Formula; Space group; System; Method; Remark; Result
SrTeO₃·H₂O; P2₁/c, No. 14; -; r²SCAN+rVV10; -; "rms displacement u_rms of Te along [100] at T = 298 K 0.095 Å; RMS atomic displacement (Te, b axis, 298 K) 0.101 Å; √⟨u_c²⟩ of Te at 298 K 0.095 Å; rms displacement u_rms of O along [100] at T = 298 K 0.131 Å; RMS atomic displacement (O, b axis, 298 K) 0.155 Å; √⟨u_c²⟩ of O at 298 K 0.119 Å"
MgZnTe2; R3m; -; r²SCAN+rVV10; -; "√⟨u_c²⟩ of Mg at 298 K 0.132 Å; rms displacement of Mg perpendicular to c at 298 K 0.140 Å; √⟨u_c²⟩ of Zn at 298 K 0.135 Å; rms displacement of Zn perpendicular to c at 298 K 0.133 Å; √⟨u_c²⟩ of Te at 298 K 0.118 Å; rms displacement of Te perpendicular to c at 298 K 0.121 Å"
ThOS (thorium oxysulfide); P4/nmm, No. 129; free holes; HSE06 with spin–orbit coupling; -; "S (300 K, doping 1e+18 cm⁻³) 493 μV K⁻¹; S (300 K, doping 1e+19 cm⁻³) 299 μV K⁻¹; S (300 K, doping 1e+20 cm⁻³) 128 μV K⁻¹; S (300 K, doping 1e+21 cm⁻³) 33 μV K⁻¹"
orthorhombic BeSiN2; Pna21; electrons; r²SCAN with spin–orbit coupling; -; "S (300 K, doping 1e+18 cm⁻³) -461 μV K⁻¹; S (300 K, doping 1e+19 cm⁻³) -267 μV K⁻¹; S (300 K, doping 1e+20 cm⁻³) -101 μV K⁻¹; S (300 K, doping 1e+21 cm⁻³) -47 μV K⁻¹"
In2SnTe; I-42d; at 600 K; r²SCAN+rVV10; -; "median mean free path of heat-carrying phonons 43 nm; v_median of heat-carrying phonons 1.7 km s⁻¹; median heat-carrier lifetime 25 ps"
Sr₂PdF₆; Cmce, No. 64; 300 K; r2SCAN meta-GGA; -; "phonon thermal conductivity along the a axis 3.3 W/mK; phonon thermal conductivity along b 3.5 W/mK; phonon thermal conductivity parallel to c 3.3 W/mK"
BaCa(CO3)2; P21/m; -; r2SCAN meta-GGA; -; "rms displacement u_rms of Ba along [100] at T = 298 K 0.090 Å; RMS atomic displacement (Ba, b axis, 298 K) 0.098 Å; √⟨u_c²⟩ of Ba at 298 K 0.101 Å; rms displacement u_rms of Ca along [100] at T = 298 K 0.089 Å; RMS atomic displacement (Ca, b axis, 298 K) 0.082 Å; √⟨u_c²⟩ of Ca at 298 K 0.090 Å"
MgZn3S4; Pm; -; r2SCAN meta-GGA; signs depend on the cell's orientation; "NLO coefficient d11 -6.78 pm/V; NLO coefficient d33 3.29 pm/V; NLO coefficient d12 3.21 pm/V; NLO coefficient d13 3.00 pm/V; NLO coefficient d32 -2.89 pm/V; NLO coefficient d31 -0.09 pm/V"